Computed values

| formula | system | theory | remark | ⁶⁷Zn C_Q [MHz] | quadrupole asymmetry parameter η |
|---|---|---|---|---|---|
| a-InGaZnO4 (low density, 5.53 g/cc) | Zn atom (bonded to 4 O; 3.15 Å from the defect) at interstitial H (charge -1; as H on metal; nearest metals Zn at 1.6 Å, Zn at 1.7 Å, Zn at 2.5 Å, Zn at 2.9 Å and Zn at 3.1 Å) | DFT (r2SCAN) | such values missed their lab check; a learned potential made the glass; usually not the lowest form at this charge; includes a lasting rearrangement of the glass | -23.0 | 0.77 |